A surface Zr atom (bonded to 7 O; 1.6 Å below the adsorbate-free surface's top heavy atom) beside reacted H2O2 (split into HO2 (on Zr) and H (on O)) on hydroxylated monoclinic ZrO2(-111), with 4.5 bridging OH per nm² (coverage 0.75 per nm²) was studied in PBEsol ΔSCF on r2SCAN+rVV10 geometries (remark: its lab check passed, but had no case like this; other products may be lower; less sure for a transition metal in a compound), where its Zr 3d5/2 chemical shift referenced to the substrate's own Zr 3d5/2 line equals -0.17 eV.